compound; symmetry; system; theory; result
orthorhombic ordered Cd0.75Zn0.25Te; #38; uniaxial [100] strain of +3%, laterally clamped; PET-OMat-S+D3(BJ) (machine-learned potential); "energy relative to the unstrained cell 5.603 meV/atom; uniaxial stress, positive in tension 1.779 GPa"
Sc4SiSe3; I4/mmm; +2% uniaxial strain along [100], other dimensions held; PET-OMAD-S (machine-learned potential); "energy relative to the unstrained cell 4.746 meV/atom; uniaxial stress, positive in tension 3.697 GPa"
polar orthorhombic ZrO2; -; (010) plane strained biaxially by +1%, remaining dimensions unchanged; PET-OMat-S (machine-learned potential); "energy relative to the unstrained cell 2.960 meV/atom; mean in-plane stress, positive in tension 3.919 GPa"
rhombohedral Sr2TeBr2; #166; uniaxial [0001] strain of +2.25%, laterally clamped; rev-vdW-DF2; "energy relative to the unstrained cell 1.017 meV/atom; uniaxial stress, positive in tension 0.367 GPa"
zinc-blende BeS; F-43m; +3% biaxial strain in the (001) plane; PET-OMat-S (machine-learned potential); "energy relative to the unstrained cell 13.01 meV/atom; mean in-plane stress, positive in tension 4.694 GPa"
rhombohedral TaBi2NaO6; #146; ε_biax = +3% in the (10-10) plane; PBEsol; "energy relative to the unstrained cell 6.295 meV/atom; mean in-plane stress, positive in tension 2.276 GPa"
monoclinic ordered Ge0.625Si0.375; #6; ε_biax = +3.6% in the (001) plane; r²SCAN+rVV10; "energy relative to the unstrained cell 32.36 meV/atom; mean in-plane stress, positive in tension 6.282 GPa"
monoclinic RhCoNb10; #12; ε_biax = -1.5% in the (100) plane; PET-OMat-S (machine-learned potential); "energy relative to the unstrained cell 5.703 meV/atom; mean in-plane stress, positive in tension -3.595 GPa"
open-framework Si (Si24); -; sheared by +1.12% between the [010] and [001] axes; r²SCAN+rVV10; "energy relative to the unstrained cell 0.300 meV/atom; shear stress 0.398 GPa"
monoclinic ZrCaGeO5; #15; (001) plane strained biaxially by +1.6%, remaining dimensions unchanged; r²SCAN+SOC; "energy relative to the unstrained cell 5.656 meV/atom; mean in-plane stress, positive in tension 4.064 GPa"
triclinic ordered InPSTe2.5Se0.5; #1; +0.5% uniaxial deformation along [010]; r²SCAN; "energy relative to the unstrained cell 0.069 meV/atom; uniaxial stress, positive in tension 0.130 GPa"
monoclinic Hg2Zn3CdS5Se; #8; ε_biax = +2.4% in the (001) plane; r²SCAN; "energy relative to the unstrained cell 9.097 meV/atom; mean in-plane stress, positive in tension 2.610 GPa"
anticotunnite Li2O; -; -0.8% uniaxial deformation along [100]; LDA; "energy relative to the unstrained cell 0.310 meV/atom; uniaxial stress, positive in tension -1.524 GPa"
orthorhombic ordered In0.75Al0.25P0.75Sb0.25; #25; ε_biax = +3% in the (100) plane; PET-OMat-S+D3(BJ) (machine-learned potential); "energy relative to the unstrained cell 17.17 meV/atom; mean in-plane stress, positive in tension 3.416 GPa"
HfSiO4; I41/amd; -3% uniaxial strain along [110]; PET-MAD-S 1.6 (machine-learned potential); "energy relative to the unstrained cell 5.092 meV/atom; uniaxial stress, positive in tension -5.040 GPa"
tetragonal InSc2N3; #139; ε_biax = +1.5% in the (001) plane; r²SCAN; "energy relative to the unstrained cell 5.762 meV/atom; mean in-plane stress, positive in tension 5.279 GPa"